Computed values

clean (100)-oriented TiN surface, surface Ti atom (bonded to 5 N, and to N of the adsorbate; level with the adsorbate-free surface's top heavy atom; one of 2 alike) beside the adsorbed product of the step Zr(NMe2)4 → Zr(NMe2)3* + NMe2*, at a coverage of 0.86/nm² / r2SCAN+rVV10 (remark: the program warned about the relaxation's electronic state; the product may have lower forms) / shortest Ti–N bond length: 2.05 angstrom / length of the longest titanium–nitrogen bond: 2.20 angstrom / r(Ti_surf–N_ads): 2.32 angstrom
hydroxylated m-HfO$_{2}$(-111) (2.3 terminal OH and 2.3 μ-OH per nm²), band of the Si-H stretch of SiH bonded to Hf and two O (one mode per cell) at the reacting site after the step O-H* + SiH3(NSi2H6) → O-SiH3* + disilazane, in-plane cell area of 1.3 nm² / r2SCAN+rVV10 (remark: not checked against measurements; the product may have lower forms) / IR intensity per cell from the dynamic dipole normal to the surface: 53 km/mol